Calculated properties

amorphous Al2O3 with 7.2 F per nm², ligand transfer F* + SiHCl(CH3)2 → H* + SiFCl(CH3)2, which hands H to a top Al atom (originally bonded to 2 O and 2 F), 1.11 nm² cell
functional: transition-state theory on RPBE//r2SCAN+rVV10
remark: r2SCAN+rVV10 missed its lab check on barriers; one patch of a glass that a learned potential made; the barrier may be largely the molecule's release from another site; the surface is metastable, as it has a lower form
log10 of the reaction rate per free site (s⁻¹) from the gas at 1 Torr and 150 °C: -12.7
log10 of the reaction rate per free site (s⁻¹) from the gas at 1 Torr and 250 °C: -10.3
log10 of the reaction rate per free site (s⁻¹) from the gas at 1 Torr and 350 °C: -8.6

4H-SiC(0001) with all other sites capped by H, reaction SiHCl3(g) → SiCl3* + H* (dissociative adsorption) at two neighbouring top atoms (bare Si and bare Si), in-plane supercell area 0.98 nm²
functional: transition-state theory on r2SCAN+rVV10
remark: this method missed its lab check on barriers; a barrierless path may exist; a spin crossing wasn't calculated; its electronic state is in doubt
log10 of the reaction rate per free site in s⁻¹ from the gas at 1 Torr and 1100 °C: 2.9
log10 of the reaction rate per free site in s⁻¹ from the gas at 1 Torr and 1350 °C: 2.9
log10 of the reaction rate per free site in s⁻¹ from the gas at 1 Torr and 1600 °C: 2.9

α-cristobalite SiO2(101) with 4.9 single Si-OH groups per nm², etch step (*O)SiF3 + HF(g) → *OH + SiF4(g) (HF breaking the last Si-O back bond; once the site has reacted with 2 HF), 1.63 nm² slab cell
functional: transition-state theory on rev-vdW-DF2//r2SCAN+rVV10
remark: r2SCAN+rVV10 missed its lab check on barriers
log10 of the reaction rate per free site (s⁻¹) from the gas at 1 Torr and 250 °C: -4.0
log10 of the reaction rate per free site (s⁻¹) from the gas at 1 Torr and 600 °C: -1.5
log10 of the rate constant (s⁻¹) from the adsorbed state at 25 °C: -9.1
log10 of the rate constant (s⁻¹) from the adsorbed state at 250 °C: 0.1
log10 of the rate constant (s⁻¹) from the adsorbed state at 600 °C: 5.0

Si(111) terminated with one Cl per outermost Si atom, etch step (*Si)3SiCl + HCl(g) → (*Si)2SiCl2 + *SiH (HCl breaking the Si-Si back bond), 1.15 nm² slab cell
functional: transition-state theory on HSE06-D3(BJ)//r2SCAN+rVV10
remark: r2SCAN+rVV10 missed its lab check on barriers; other bonds change too
log10 of the reaction rate per free site (s⁻¹) from the gas at 1 Torr and 25 °C: -45.5
log10 of the reaction rate per free site (s⁻¹) from the gas at 1 Torr and 250 °C: -25.0
log10 of the reaction rate per free site (s⁻¹) from the gas at 1 Torr and 600 °C: -14.0
log10 of the rate constant (s⁻¹) from the adsorbed state at 25 °C: -39.2
log10 of the rate constant (s⁻¹) from the adsorbed state at 250 °C: -17.9

Si0.75Ge0.25(001)-(2×1) with H background coverage around the reaction site, fully strained to Si (−1.0%), reaction SiH2Cl2(g) → SiH2Cl* + Cl* (dissociative adsorption; SiH2Cl goes to the Ge atom and Cl to the Si atom) at the two atoms of one dimer (bare Si and bare Ge), in-plane supercell area 2.36 nm²
functional: transition-state theory on ωB97M-V//r2SCAN+rVV10
remark: r2SCAN+rVV10 missed its lab check on barriers; a barrierless path may exist; one random arrangement of the alloy
log10 of the reaction rate per free site in s⁻¹ from the gas at 1 Torr and 400 °C: 2.9
log10 of the reaction rate per free site in s⁻¹ from the gas at 1 Torr and 600 °C: 2.6
log10 of the reaction rate per free site in s⁻¹ from the gas at 1 Torr and 800 °C: 2.4
log10 of the reaction rate per free site in s⁻¹ from the gas at 1 Torr and 1000 °C: 2.3
log10 of the rate constant in s⁻¹ from the adsorbed state at 400 °C: 10.1
log10 of the rate constant in s⁻¹ from the adsorbed state at 600 °C: 10.4

H-covered (0001) surface of GaN, reaction Ga(CH3)3(g) + H* → Ga(CH3)2* + CH4(g) (exchange with a surface group; the molecule's C atom bonds to the surface group's H atom, and the rest of the molecule stays on the surface) at a surface Ga atom, 3/4 ML H, 1.05 nm² supercell
functional: transition-state theory on RPBE//r2SCAN+rVV10
remark: not checked against measurements; other bonds change too
log10 of the reaction rate per free site in s⁻¹ from the gas at 1 Torr and 700 °C: -10.5
log10 of the reaction rate per free site in s⁻¹ from the gas at 1 Torr and 900 °C: -8.6
log10 of the reaction rate per free site in s⁻¹ from the gas at 1 Torr and 1100 °C: -7.3

hydroxylated β-Ga2O3(010) with a terminal-OH coverage of 5.8 per nm² and a bridging-OH coverage of 5.8 per nm², reaction O-H* + Si2Cl6 → O-Si(SiCl3)Cl2* + HCl (first ligand exchange; SiCl3 = trichlorosilyl), in-plane supercell area 1.37 nm²
functional: transition-state theory on RPBE//r2SCAN+rVV10
remark: r2SCAN+rVV10 missed its lab check on barriers; a lower path may exist
log10 of the reaction rate per free site in s⁻¹ from the gas at 1 Torr and 200 °C: -13.4
log10 of the reaction rate per free site in s⁻¹ from the gas at 1 Torr and 300 °C: -11.2
log10 of the reaction rate per free site in s⁻¹ from the gas at 1 Torr and 400 °C: -9.6

clean strained Ge(001)-(2×1), ε_∥ = +1.5%, reaction SiH2Cl2(g) → SiH2Cl* + Cl* (dissociative adsorption; the two halves go to facing atoms of two dimer rows) at whichever two nearby dimer atoms give the lowest path (bare Ge and bare Ge), in-plane supercell area 2.64 nm²
functional: transition-state theory on RPBE//r2SCAN+rVV10
remark: r2SCAN+rVV10 missed its lab check on barriers
log10 of the reaction rate per free site in s⁻¹ from the gas at 1 Torr and 300 °C: -3.5
log10 of the reaction rate per free site in s⁻¹ from the gas at 1 Torr and 400 °C: -2.8
log10 of the reaction rate per free site in s⁻¹ from the gas at 1 Torr and 500 °C: -2.3

H-covered Si(001)-2×1, reaction AsH3(g) + H* → AsH2* + H2(g) (exchange with a surface group; the two bonds swap partners) at a surface Ge atom next to Ge, in-plane supercell area 2.36 nm²
functional: transition-state theory on rev-vdW-DF2//r2SCAN+rVV10
remark: not checked against measurements
log10 of the reaction rate per free site in s⁻¹ from the gas at 1 Torr and 400 °C: -8.2
log10 of the reaction rate per free site in s⁻¹ from the gas at 1 Torr and 600 °C: -5.5
log10 of the reaction rate per free site in s⁻¹ from the gas at 1 Torr and 800 °C: -3.8
log10 of the reaction rate per free site in s⁻¹ from the gas at 1 Torr and 1000 °C: -2.6

β-Si3N4(10-10) with mixed NH2 (4.5 per nm²) and NH (4.5 per nm²) termination, reaction NH2* + H2S → SH* + NH3 (surface group's replacement), in-plane supercell area 1.32 nm²
functional: transition-state theory on ωB97M-V//r2SCAN+rVV10 with a CCSD(T) cluster correction
remark: not checked against measurements
log10 of the reaction rate per free site in s⁻¹ from the gas at 1 Torr and 100 °C: -9.0
log10 of the reaction rate per free site in s⁻¹ from the gas at 1 Torr and 200 °C: -6.8
log10 of the reaction rate per free site in s⁻¹ from the gas at 1 Torr and 300 °C: -5.3
log10 of the reaction rate per free site in s⁻¹ from the gas at 1 Torr and 400 °C: -4.3
log10[k(100 °C)/s⁻¹], starting from an intermediate: -1.4
log10[k(200 °C)/s⁻¹], starting from an intermediate: 1.5

bare anatase TiO2(101), etch step *TiF3 + HF(g) → *TiF3-F + H (on 1 O) (HF splitting its H-F bond; once the site has reacted with 3 HF), 1.16 nm² cell
functional: transition-state theory on HSE06-D3(BJ)//r2SCAN+rVV10
remark: not checked against measurements; a lower path may exist
log10 of the reaction rate per free site (s⁻¹) from the gas at 1 Torr and 250 °C: 2.7
log10 of the reaction rate per free site (s⁻¹) from the gas at 1 Torr and 600 °C: 2.8
log10 of the rate constant (s⁻¹) from the adsorbed state at 25 °C: -1.4
log10 of the rate constant (s⁻¹) from the adsorbed state at 250 °C: 5.1
log10 of the rate constant (s⁻¹) from the adsorbed state at 600 °C: 8.5

bare (110) face of GaP, reaction PH3(g) → PH2* + H* (dissociative adsorption; PH2 goes to the Ga atom and H to the P atom) at two bonded surface atoms (bare Ga and bare P), A_cell = 1.25 nm²
functional: transition-state theory on HSE06-D3(BJ)//r2SCAN+rVV10
remark: r2SCAN+rVV10 missed its lab check on barriers
log10 of the reaction rate per free site (s⁻¹) from the gas phase at 1 Torr and 400 °C: 0.1
log10 of the reaction rate per free site (s⁻¹) from the gas phase at 1 Torr and 550 °C: 0.6
log10 of the reaction rate per free site (s⁻¹) from the gas phase at 1 Torr and 700 °C: 1.0
log10 of the rate constant (s⁻¹) for reaction from the adsorbed state at 400 °C: 3.4
log10 of the rate constant (s⁻¹) for reaction from the adsorbed state at 550 °C: 5.1
log10 of the rate constant (s⁻¹) for reaction from the adsorbed state at 700 °C: 6.3

bare GaAs(111)B-(2×2), reaction PH3(g) → PH2* + H* (dissociative adsorption) at two atoms of one trimer (bare As and bare As), in-plane supercell area 1.66 nm²
functional: transition-state theory on HSE06-D3(BJ)//r2SCAN+rVV10
remark: r2SCAN+rVV10 missed its lab check on barriers
log10 of the reaction rate per free site in s⁻¹ from the gas at 1 Torr and 400 °C: -6.6
log10 of the reaction rate per free site in s⁻¹ from the gas at 1 Torr and 550 °C: -4.8
log10 of the reaction rate per free site in s⁻¹ from the gas at 1 Torr and 700 °C: -3.5
log10 of the rate constant in s⁻¹ from the adsorbed state at 400 °C: 0.3
log10 of the rate constant in s⁻¹ from the adsorbed state at 550 °C: 2.5
log10 of the rate constant in s⁻¹ from the adsorbed state at 700 °C: 4.0

unmodified (001) face of monoclinic-phase WO3, etch step NF3(g) → 2 F (each on 1 W) + NF (on 1 O) (NF3 breaking its N-F bond), 1.08 nm² slab cell
functional: transition-state theory on RPBE//r2SCAN+rVV10
remark: not checked against measurements
log10 of the reaction rate per free site (s⁻¹) from the gas at 1 Torr and 25 °C: -19.2
log10 of the reaction rate per free site (s⁻¹) from the gas at 1 Torr and 250 °C: -10.4
log10 of the reaction rate per free site (s⁻¹) from the gas at 1 Torr and 600 °C: -5.6

otherwise H-passivated Si(001)-2×1 surface, reaction SiH2Cl2(g) → SiH2Cl* + Cl* (dissociative adsorption; SiH2Cl goes to the As atom and Cl to the Si atom) at the two atoms of one dimer (bare Si and bare As), in-plane supercell area 2.36 nm²
functional: transition-state theory on rev-vdW-DF2//r2SCAN+rVV10
remark: r2SCAN+rVV10 missed its lab check on barriers; a barrierless path may exist; a lower path may exist
log10 of the reaction rate per free site in s⁻¹ from the gas at 1 Torr and 400 °C: -1.8
log10 of the reaction rate per free site in s⁻¹ from the gas at 1 Torr and 600 °C: -1.0
log10 of the reaction rate per free site in s⁻¹ from the gas at 1 Torr and 800 °C: -0.5
log10 of the reaction rate per free site in s⁻¹ from the gas at 1 Torr and 1000 °C: -0.1
log10 of the rate constant in s⁻¹ from the adsorbed state at 400 °C: 7.3
log10 of the rate constant in s⁻¹ from the adsorbed state at 600 °C: 8.3

fluorinated (111) surface of cubic bixbyite In2O3, 3.4 F atoms/nm², ligand transfer F* + HI → I* + HF, which hands I to a top In atom (originally bonded to 3 O and 3 F), 1.78 nm² slab cell
functional: transition-state theory on rev-vdW-DF2//r2SCAN+rVV10
remark: r2SCAN+rVV10 missed its lab check on barriers
log10 of the reaction rate per free site (s⁻¹) from the gas at 1 Torr and 150 °C: -1.6
log10 of the reaction rate per free site (s⁻¹) from the gas at 1 Torr and 250 °C: -0.8
log10 of the reaction rate per free site (s⁻¹) from the gas at 1 Torr and 350 °C: -0.3
log10 of the rate constant (s⁻¹) from the adsorbed state at 150 °C: 5.8
log10 of the rate constant (s⁻¹) from the adsorbed state at 250 °C: 7.0
log10 of the rate constant (s⁻¹) from the adsorbed state at 350 °C: 7.8